Calculated properties

According to r²SCAN, the (110) surface of Zr5Mo (P4/mmm) (7.0 Å film) has an electron work function of 4.11 eV. At the GGA-PBEsol level, Cs2CdNiF6 (Fm-3m) (remark: not the ground state) shows an average volume per atom of 15.8 Å³ per atom. According to r²SCAN, Ge4NiRu3Sr2 (C222, No. 21) has an average volume per atom of 18.9 Å³ per atom. At the GGA-PBEsol level, BFeTa (P-62m, No. 189) shows an a-axis lattice constant of 5.906 Å, a c-axis lattice parameter of 3.176 Å, a theoretical density of 12.86 g cm⁻³, a mean nearest-neighbor separation of 2.251 Å and a closest atom–atom distance of 2.125 Å. As measured, it has a = 5.984, c = 3.195 Å (ZrNiAl type, X-ray diffraction).